| Formula | Space group | System | Theory | Remark | Result |
|---|---|---|---|---|---|
| AsBi2Cs3F18 | P-3 | - | LDA | - | formation energy -2.49 eV/atom |
| CrB-type CaSi | - | (0 0 1) surface plane, film 15.6 angstroms in thickness | PBE | - | density of states within about 0.2 eV of the Fermi level 0.268 states/eV per atom |
| Al3AsGaP3 | R3m | (11-20) surface plane, film 9.7 angstroms in thickness | PET-MAD-S 1.6+D3(BJ) (machine-learned potential) | - | surface energy 1.08 J/m2 |
| LuScSi2O7 | C2 | neutral O vacancy (site 3 of 4), 33-atom cell, from the pure elements | PBE | doubtful: it includes the strain energy of another functional's geometry | formation energy 5.04 eV |